* P2 Pd2 Sr1 in P4/nmm: DFT-r2SCAN ρ 6.63 g cm⁻³, cohesive energy E_c 4.20 eV per atom, electronic DOS g(E_F) 0.512 per eV per atom
* wurtzite boron arsenide in P6_3mc, gap: HSE06, wavelength: 589, thickness: 500: r²SCAN with independent particles and HSE06's gap, where absorption reaches 1 per μm (remark: by direct transitions alone, 1.79 eV above the indirect gap) threshold energy hν for an absorption coefficient of 1 per micron 3.57 eV
* Ge1 P1 Pt1 in Pbca, (0 0 1) slab, another termination: r²SCAN+rVV10 vacuum work function 4.59 eV
* Rb2CdHfO4 in P2/m, neutral Cd vacancy: DFT-r2SCAN net magnetic moment of the vacancy supercell relative to the pristine supercell 0.00 μB
* NbSeS in P63/mmc: DFT-PBE computed E_gap 0.00 eV
* Ca1 Nb3 O3 in Pm-3m: DFT-r2SCAN computed E_gap 0.00 eV
* cesium nitrite (CsNO2) in Cm: DFT-HSE06 computed smallest direct gap 4.67 eV
* Pd1 Re1 Zr2 in Fm-3m, (3 3 1) slab: r²SCAN+rVV10 E_surf 2.34 J/m²